DFT results

According to BEEF-vdW, AgLi<sub>2</sub>Y<sub>2</sub>La (I4mm) has a formation energy per atom of -0.02 eV atom⁻¹.
At the HSE06 hybrid DFT level, Y5ErO9 (P31m) (middle pair) (remark: doubtful) shows a computed largest energy gap near the Fermi level of 5.786 eV and a computed energy gap between occupied and unoccupied states of 5.786 eV.
According to HSE06 hybrid DFT, the (010) surface of GaNbO4 (P2/c) (11.1 Å film) has a computed bandgap energy of 4.36 eV.
According to r²SCAN+D3(BJ), Sn<sub>2</sub>Zr<sub>2</sub>S<sub>7</sub>Se (Pm) has a computed bandgap energy of 0.27 eV.